First-principles data

- tetragonal Zr2Ir3PtSi4 (P-4m2, #115): r²SCAN mean interband ε″ (800–2500 nm) 26
- Zr4IrC2 (Cmcm): r²SCAN mean interband ε″ (800–2500 nm) 42
- tetragonal Sr2IrGa7 (P-4m2, #115): r²SCAN mean interband ε″ (800–2500 nm) 27
- orthorhombic Cu2Ag3Au3 (Immm, #71): r²SCAN mean interband ε″ (800–2500 nm) 19
- tetragonal La2Pd4GeSb3 (P-4m2, #115): r²SCAN mean interband ε″ (800–2500 nm) 27
- tetragonal GdZrSb (I4/mmm, #139): r2SCAN+rVV10 mean interband ε″ (800–2500 nm) 25
- orthorhombic Mg2ZnSn2 (Ibam, #72): r²SCAN mean interband ε″ (800–2500 nm) 38
- tetragonal Ni2AuAl (P4/mmm, #123): r²SCAN mean interband ε″ (800–2500 nm) 41
- tetragonal Y2HfSi2 (P4/mbm, #127): r²SCAN mean interband ε″ (800–2500 nm) 21
- hexagonal NbNiAu (P-6m2, #187): r²SCAN mean interband ε″ (800–2500 nm) 25
- orthorhombic Eu3Rh8B6 (Fmmm, #69): r²SCAN mean interband ε″ (800–2500 nm) 30
- VRuRh (P3m1): r²SCAN mean interband ε″ (800–2500 nm) 61